Computed values

DFT (PBEsol) run on monoclinic AgSe3SrY (C2/m) finished: CBM effective mass = 0.37 mₑ
DFT (r2SCAN) run on Zn4AsPN6 (Cm) finished: static relative permittivity = 11
mBEEF run on trigonal Bi2S6Sr (P-31m), ε_[1-100] = +2%, uniaxial finished: strain energy = 1.291 meV atom⁻¹, uniaxial stress (+ tensile, − compressive) = 0.725 GPa
DFT (r2SCAN) run on AlB2-type ScZn2 finished: mean atomic volume = 17 Å3/atom
DD-RSH-CAM run on monoclinic AlGaSSe2 (Cc) finished: calculated electronic band gap = 3.7 eV
DFT (r2SCAN) run on tetragonal NbPt2Zn3 (P4/mmm), in the NbNi2Zn3 lattice finished: electron-phonon resistivity at 300 K = 8 micro-ohm cm
hybrid DFT (HSE06) run on LaBr2I (Cmcm) (remark: doubtful: it relaxed to a cell whose proportions differ from the given one's by over 8%) finished: B_0 = 9 GPa
EAM (force field) run on orthorhombic PtW (Pmma) finished: mean atomic volume = 17 Å3/atom
PET-MAD-S 1.6 (machine-learned potential) run on rhombohedral AuF6Rb (R-3m) finished: elastic constant C44 = 6.85 GPa, isotropic Poisson ratio (VRH) = 0.275, longitudinal sound velocity v_l (polycrystalline) = 2.503 km/s, transverse wave speed c_T in a polycrystalline solid = 1.395 km/s, Debye temperature Θ_D from the average sound velocity = 181.9 K
PET-OMat-S (machine-learned potential) run on orthorhombic CoCu5 (Cmmm) finished: heat of formation = 0.1 eV/atom
r²SCAN+D4 run on monoclinic Be2S3SeZn2 (Pm) finished: CBM effective mass = 0.54 mₑ
r²SCAN+SOC run on monoclinic HfNZr2 (C2) finished: heat of formation = -1.0 eV/atom
DFT (PBEsol) run on orthorhombic CdS2SeZn2 (C222), +0.5% isotropic strain within the (001) plane (remark: without LO-TO splitting) finished: highest optical phonon frequency at Γ = 308 cm^-1
r²SCAN+D3(BJ) run on 2H-tin disulfide finished: a = 3.658 Å, cell length c = 5.945 Å, ρ = 4.406 g/cc, mean nearest-neighbour distance = 2.569 Å, mean nearest-neighbour (NN) distance of tin for a coordination number of 6 = 2.569 Å; vs observed: a = 3.639, c = 5.884 Å (CdI2 type), density 4.5 g/cm³ (berndtite, synthetic)
hybrid DFT (HSE06) run on orthorhombic dititanium nitride (Pnnm), in the Hf2N lattice finished: minimum optical phonon frequency ω_min at the Γ point (imaginary modes negative) = 111.7 cm^-1
hybrid DFT (HSE06) run on tetragonal Hf5Hg (P4/mmm) finished: heat of formation = 0.0 eV/atom